According to RPBE on r2SCAN geometries, Li on Ta's site in amorphous Ta50N32O18 (mean over sites) (remark: not checked against measurements; a learned potential made the glass; other atoms move most in some hops; sites were chosen for an easy hop of the host's atom) has a barrier to jump into a neighbouring Ta vacancy of 0.23 eV.
According to r²SCAN, P on Ta's site in amorphous TaB2 (mean over sites) (remark: not checked against measurements; a learned potential made the glass; sites were chosen for an easy hop of the host's atom) has a barrier to jump into a neighbouring Ta vacancy of 0.55 eV.
According to PBEsol on r2SCAN geometries, Y-for-Ta substitution in amorphous Ta4N (averaged over the different sites) (remark: not checked against measurements; a learned potential made the glass; only 1 site gave a value; sites were chosen for an easy hop of the host's atom) has a barrier to jump into a neighbouring Ta vacancy of 0.22 eV and an Ea(vacancy hop) − Ea(Ta self-hop), from barrier difference minus vacancy binding of -1.51 eV.
According to RPBE on r2SCAN geometries, Ge-for-Ta substitution in amorphous Ta50N32O18 (averaged over the different sites) (remark: not checked against measurements; a learned potential made the glass; some hops end in hardly any well; sites were chosen for an easy hop of the host's atom) has a barrier to jump into a neighbouring Ta vacancy of 1.89 eV.
At the r²SCAN level, V on Ta's site in amorphous Ru37Ta37N26 (mean over sites) (remark: not checked against measurements; a learned potential made the glass; only 2 sites gave a value; sites were chosen for an easy hop of the host's atom) shows a barrier to jump into a neighbouring Ta vacancy of 1.22 eV.
At the PBEsol on r2SCAN geometries level, K on Ta's site in amorphous Ru37Ta37N26 (mean over sites) (remark: not checked against measurements; a learned potential made the glass; only 1 site gave a value; sites were chosen for an easy hop of the host's atom) shows a barrier to jump into a neighbouring Ta vacancy of 0.29 eV and an Ea(vacancy hop) − Ea(Ta self-hop), from barrier difference minus vacancy binding of -1.13 eV.
According to r²SCAN, Li on Ta's site in amorphous Cu50Ta50 (mean over sites) (remark: not checked against measurements; a learned potential made the glass; some hops end in hardly any well; only 1 site gave a value; sites were chosen for an easy hop of the host's atom) has a barrier to jump into a neighbouring Ta vacancy of 0.07 eV.
At the r²SCAN level, Zr-for-Ta substitution in amorphous Ta50Si20N30 (averaged over the different sites) (remark: not checked against measurements; a learned potential made the glass; some hops end in hardly any well; sites were chosen for an easy hop of the host's atom) shows a barrier to jump into a neighbouring Ta vacancy of 1.38 eV.